Formula & Symmetry & Method & Remark & Mixing enthalpy with respect to P-6m2 Co3Ni and P-6m2 Co3Ir [meV/atom] \\
\hline
Co9NiIr2 & P-62m & DFT (LDA) & doubtful: it includes the strain energy of another functional's geometry & -33.91 \\